Simulation summary

Q: What does harmonic transition-state theory on r2SCAN+rVV10//rev-vdW-DF2 give for the reaction Al(N(CH3)2)2* + TiF4* → Al(N(CH3)2)2F* + TiF3* on Al-terminated γ-TiAl(110) (remark: the same calculation in rev-vdW-DF2 missed its lab check on barriers; the energy of spin polarization is rev-vdW-DF2's; the slab's lower magnetic state isn't used)?
A: The log10 of the site-normalized backward rate constant in s⁻¹ at unit coverages, 300 °C is 12.2.

Q: What does harmonic transition-state theory on optB88-vdW//rev-vdW-DF2 give for the reaction SiICH3* → CH3* + SiI* on Mo(110) (remark: the same calculation in rev-vdW-DF2 missed its lab check on barriers; only an estimate, as no saddle converged; a reactant or product has no intact minimum)?
A: The log10 of the site-normalized backward rate constant in s⁻¹ at unit coverages, 300 °C is 2.4.

Task: estimate the harmonic transition-state theory on RPBE//rev-vdW-DF2 result for SiH$_{3}$* → SiH$_{2}$* + H* on the Sc/Si-terminated ScSi(010) surface (lattice constants c < a < b) (remark: the program warned about an electronic state).
Answer: log10 of the site-normalized backward rate constant in s⁻¹ at unit coverages, 300 °C 8.8

Task: estimate the harmonic transition-state theory on optB88-vdW//rev-vdW-DF2 result for the reaction Sc(cyclo[C(CH2)CHCHCHCH])(MeCp)2* → Sc(MeCp)2* + cyclo[C(CH2)CHCHCHCH]* on Al/Sc-terminated Al3Sc(111) (remark: the same calculation in rev-vdW-DF2 missed its lab check on barriers; the path may rise further; the path may not begin at the reactant's pose; only an estimate, as no saddle converged).
Answer: log10 of the site-normalized backward rate constant in s⁻¹ at unit coverages, 300 °C 6.2